Computed values

We ran HISS on interstitial O in amorphous In-Ga-Zn-O with an In:Ga:Zn atomic ratio of 1:2:1 (site whose relaxed q = 0 state is a peroxy group, bonds in Å: first O to Ga 1.87 and Zn 2.22, second O to Zn 1.96 and In 2.15) (remark: a learned potential made the glass; not checked against measurements, and a related check on crystals missed; a single hole may be bound too weakly; one site in one model; includes a lasting rearrangement of the glass) and found that its effective U parameter (correlation energy) is -0.58 eV.